1. bare Rh(111) slab, surface Rh atom (bonded to H and 9 Rh, and to C of the adsorbate; 0.1 Å above the adsorbate-free surface's top heavy atom) beside intact adsorbed CH2, surface coverage 1.01 nm⁻²: RPBE ΔSCF on r2SCAN+rVV10 geometries (remark: at best metastable, as a reacted form is lower) binding energy Eb of the rhodium 3d5/2 level with respect to the Fermi energy after calibration to one experimental line 307.12 eV, ΔEB(Rh 3d5/2) relative to the substrate line -0.10 eV